## rhombohedral Ni3FeZr2 in R-3m, No. 166
r2SCAN results
volume: 14.2 Å³/atom

## cubic Co4FeZr3 in Im-3m, No. 229
r2SCAN results
net magnetic moment: 0.97 μB/atom

## Cs2NaInH6 in P-3m1
r2SCAN results
density: 3.83 g/cm³
energy above competing phases: 7 meV/atom
cohesive energy: 2.09 eV/atom

## rhombohedral HfCaO3 in R-3, No. 148
HSE06 results
net magnetic moment: 0.00 μB/atom

## rhombohedral RbGeH3 in R3m, No. 160
r2SCAN results
calculated band gap: 2.34 eV

## tetragonal IrRhFe in P4mm, No. 99
r2SCAN results
volume: 13.4 Å³/atom

## rhombohedral Lu2GeBr2 in R-3m, No. 166
r²SCAN+rVV10 results
formation energy: -1.58 eV/atom

## hexagonal GdHS in P-6m2, No. 187
r2SCAN results
shear modulus: 70 GPa
Young's modulus: 169 GPa

## rhombohedral VCO3 in R-3c, No. 167
a test of r²SCAN+U's magnetic order (no splitting calculated) results
mean altermagnetic splitting in HSE06: 0.000 eV

## Mg7Si2O14H6 phase A
r2SCAN results
net magnetic moment: 0.00 μB/atom

## rhombohedral Ni3TeO6 in R-3, No. 148, gap: HSE06, wavelength: 589, thickness: 500
r²SCAN+U with independent particles and HSE06's gap, at long wavelengths results
long-wave refractive index by independent particles: 2.02
long-wave birefringence by independent particles: 0.087

## tetragonal Al2RaSe4 in I422, No. 97
a fit to the RPA's screening (on r²SCAN's bands) results
inverse range of the screening: 1.18 Å⁻¹

## monoclinic OsOBr in P2/c, No. 13
r²SCAN+rVV10 results
density: 8.87 g/cm³
energy above competing phases: 447 meV/atom
cohesive energy: 4.53 eV/atom

## hexagonal UCsS3 in P6_3/mmc, No. 194
r²SCAN+rVV10 results
shear modulus: 5.2 GPa
Young's modulus: 14.2 GPa

## triclinic RuNiNaO4 in P-1, No. 2
r2SCAN results
volume: 12.1 Å³/atom

## cubic Pt8Dy3Sb4 in P-43m, No. 215
PBE results
formation energy: -0.74 eV/atom